Calculated properties

Pb_In (site 5 of 6) in triclinic In6PAs2Sb3 (space group P1) (1 in 12) was studied in DFT (LDA) (remark: doubtful), where its substitutional energy equals 0.79 eV.
an orthorhombic Be2CdSe3(010) slab (space group Fdd2) (11.6 Å film) was studied in DFT-PBEsol, where its specific surface energy equals 0.42 J/m2.
Within DFT-r2SCAN, a hexagonal Ba2Ga3Si(11-20) slab (space group P-6m2) (6.5 Å film) is found to have a specific surface energy of 0.79 J/m2.
Cd_Ag (site 2 of 2) in hexagonal MgAg6Bi (space group P-6m2) (1 in 18) was studied in DFT-HSE06, where its substitutional energy equals -0.08 eV.